DFT results

We ran LDA on r2SCAN+rVV10 geometries on an isolated slab with 8 metal-atom layers built from bulk ferroelectric Pca21 HfO₂ in the (100) orientation (polar c axis, coverage of 2 H₂O per 25 Å² on each face) (remark: not checked against measurements) and found that its energy measured from the monoclinic (P21/c) bulk and a reservoir of free H₂O at 0 K is -45.9 meV per cation and its polymorph energy of the bulk from which the slab was cut, measured from the monoclinic (P21/c) bulk is 48.6 meV per cation.
We ran r2SCAN+rVV10 on a T-phase (P42/nmc) Hf₀.₅Zr₀.₅O₂ (110) film with 6 layers of metal ions and vacuum on both sides (indexed using lattice parameters 3.6, 3.6 and 5.2 Å, alternating planes of hafnium and zirconium, uptake of 1 H₂O per 26 Å² cell on each face) (remark: not checked against measurements; it may have no barrier to the lower form; only metastable) and found that its energy measured from the monoclinic (P21/c) bulk and a reservoir of free H₂O at 0 K is 343.9 meV per cation and its energy relative to the most stable structure found for this film is 130 meV per cation.
We ran PBEsol on r2SCAN+rVV10 geometries on a free-standing (111) film of 2 cation layers cut from monoclinic (P21/c) ZrO2 (with 4 H2O taken up on each face per 49 Å² cell) (remark: not checked against measurements) and found that its energy measured from the monoclinic (P21/c) bulk and a reservoir of free H₂O at 0 K is -177.5 meV per cation.